r2SCAN on HSE06 geometries gives a nearest-neighbor Li_Al–Hf_Al pair in wurtzite AlN (charge 0, spin 1/2, about C1 symmetry, nucleus: Al with 4 N at 1.87 to 1.91 Å, 1.91 Å from the atom with the most spin) a ²⁷Al quadrupolar coupling constant of 5.32 MHz and a local spin population from Voronoi analysis of -0.001 electrons.
optB86b-vdW predicts that SnSSe (Se-Sn-S upward) on ZrSe2, AbC BaC stacked heterobilayer (stacking order: bottom → top, anions: uppercase, in-plane lattices: strained to match) (remark: not checked against measurements) has a valence band edge E_v relative to the vacuum above the top surface of -6.066 eV and a CBM energy referenced to the top-surface vacuum level of -5.768 eV.
rev-vdW-DF2//r2SCAN+rVV10 gives the etch step *GaF2 + HF(g) → *GaF2-F + H (on 1 As), where F is shared with Ga (HF splitting its H-F bond; once the site has reacted with 2 HF) on GaAs(110) (clean surface) (cell area 1.35 nm²) (remark: not checked against measurements; a barrierless path may exist; the molecule first splits at other atoms) an activation energy relative to an intermediate of 0.45 eV, a transition-state energy minus the sum of the isolated reactant energies of -0.43 eV and a reverse barrier height (from an intermediate state) of 0.47 eV.
r2SCAN meta-GGA predicts that a Ga atom (bonded to 6 O; 3.01 Å from the defect) at an O vacancy holding one H (charge -1; as H on metal; the missing O was bonded to 3 Ga; nearest metals Ga at 1.9 Å, Ga at 2.0 Å, Ga at 2.2 Å, Ga at 3.0 Å and Ga at 3.2 Å) in amorphous Ga2O3 (a-Ga2O3) (remark: such values missed their lab check; a learned potential made the glass; metals trap two of the electrons) has a NQCC C_Q for Ga-71 of 14.1 MHz and an EFG asymmetry parameter η of 0.43.
PBE0-D3(BJ) on r2SCAN+rVV10 geometries predicts that the reaction Ti-O + NH3 → Ti-NH2 + H-O of one molecule with one Ti-O bond in non-crystalline TiSi2O6 (for one 1.82 Å Ti–O bond chosen for its low-energy transition state, attacked Ti coordinated by 4 O, leaving O by 2 Ti, Ti–O–Ti angle 131°) (remark: the same calculation in r2SCAN+rVV10 missed its lab check on reaction energies; a learned potential made the glass; other bonds change too; the search is unsure in glasses with a metal) has a ΔE_r with respect to the isolated gas molecule and the empty glass host (exothermic if < 0) of -0.11 eV.
r2SCAN meta-GGA gives an extra Co atom in amorphous Ta3N5 (charge +3, Fermi level at mid-gap, mean over cells' lowest sites) (remark: not checked against measurements; a learned potential made the glass; the glass settled further in some cells) a solution energy referenced to bulk Co of -0.70 eV and a solution energy relative to a free cobalt atom of -5.33 eV.
PBEsol on HSE06 geometries predicts that a nearest-neighbor Zn_Sn–Ga_Sn pair in rutile SnO2 in P42/mnm, no. 136 (charge -2, spin 1/2, about Cs symmetry, nucleus: Ga with 6 O at 1.93 to 2.09 Å, part of the defect, 2.09 Å from the atom with the most spin) has a ⁶⁹Ga quadrupolar coupling constant C_Q of -6.14 MHz and a local spin population from Voronoi analysis of -0.007 electrons.
r2SCAN on HSE06 geometries predicts that Au on C's site in C in Fd-3m (charge +1, spin 1, about C3v symmetry, nucleus: Au with 7 C at 1.90 to 2.52 Å, part of the defect and with the most spin) (remark: transition-metal guests' couplings missed their lab check; the orbital term is left out, and may be large) has an isotropic HFCC of gold-197 of -75.2 MHz and a b(¹⁹⁷Au) (A_∥ = A_iso + 2b) of -20.6 MHz.
r2SCAN on r2SCAN+rVV10 geometries gives an unsupported (110) slab of rutile TiO2 (space group P42/mnm) containing 6 cation layers (dopants in the second cation layer: 1 Si for Ti in a bare 2×1 cell of 38 Å²) (remark: the same calculation in r2SCAN+rVV10 missed its lab check) a segregation energy relative to the film center (negative = favorable) of -0.064 eV per Si.
harmonic transition-state theory on RPBE//rev-vdW-DF2 predicts that the reaction Ru(tmm)(CO)2* → Ru(tmm)(CO)* + CO* on Al/Ru-terminated RuAl(110) (tmm: trimethylenemethane) has a base-10 logarithm of the forward reaction rate constant in s⁻¹ at 200 °C of 10.5, a base-10 logarithm of the forward reaction rate constant in s⁻¹ at 300 °C of 11.0, a base-10 logarithm of the forward reaction rate constant in s⁻¹ at 400 °C of 11.3 and a log10 of the reverse rate coefficient in s⁻¹ per surface site at 300 °C, for unit coverages of the reacting species of 4.0.
r2SCAN+rVV10//rev-vdW-DF2 gives the reaction Al(Me-amd)Cl2* → AlCl2* + Me-amd* on Al/Cu-terminated η2-CuAl(001) (axes b < c < a) (Me-amd: N,N'-dimethylacetamidinate) (remark: this method puts whole depositions too far uphill) a reaction energy relative to isolated adsorbed species, without coadsorbate interactions of -0.02 eV.
r2SCAN meta-GGA predicts that an O atom (bonded to 1 In and 2 Zn; 3.27 Å from the defect) at an O vacancy holding one H (charge -1; as H on metal; the missing O was bonded to 1 In and 2 Zn; nearest metals Zn at 1.7 Å, Zn at 1.9 Å, In at 2.1 Å, Zn at 3.3 Å and Zn at 3.5 Å) in non-crystalline In-Zn oxide of metal composition In:Zn = 1:1 (remark: not checked against measurements; a learned potential made the glass; it may ionize in a larger cell; metals trap two of the electrons, and in HSE06 such forms are almost never as stable as charge +1; without the cell's charged background, about 0.2 eV higher per unit of positive charge; with the core hole its sign may differ) has an initial-state contribution to the O 1s binding energy shift from the average over O atoms in the defect-free film of -0.34 eV and an initial-state O 1s core-level shift (CLS) from the same atom's binding energy in the pristine structure of 0.06 eV.
r2SCAN meta-GGA gives an O atom (bonded to 1 In and 3 Zn; 3.09 Å from the defect) at an O vacancy (charge +2; the missing O was bonded to 2 In, 1 Ga and 1 Zn; nearest metals In at 2.1 Å, Ga at 2.4 Å, In at 2.7 Å, Zn at 2.7 Å and In at 3.5 Å) in amorphous mixed oxide of indium, gallium and zinc in the atomic proportions 2:1:1 (remark: such values missed their lab check; a learned potential made the glass; the sign means little, as η is near 1) an electric quadrupole coupling constant C_Q of the O-17 nucleus of 3.89 MHz and an EFG asymmetry parameter η of 0.96.
r2SCAN+rVV10 on r2SCAN geometries gives an Rh atom inserted into amorphous Al3O3N (q = 0, mean over supercells) (remark: not checked against measurements; a learned potential made the glass) a migration energy barrier to a distance of 10 Å, referenced to the lowest site of 2.02 eV.
PBEsol on HSE06 geometries predicts that Ni_Ti in rutile TiO2 (charge -1, spin 1/2, about C2h symmetry, nucleus: Ni with 6 O at 1.91 to 2.05 Å, part of the defect and with the most spin) has a local spin population from Voronoi analysis of 0.735 electrons.
LAK on r2SCAN geometries predicts that a Ga atom (bonded to 4 O at 1.82 to 1.89 Å) in amorphous mixed oxide of indium, gallium and zinc in the atomic proportions 2:1:3 (quenched structure 5, no defects) (remark: such values missed their lab check; a learned potential made the glass; the sign means little, as η is near 1) has a NQCC C_Q for Ga-71 of -14.6 MHz.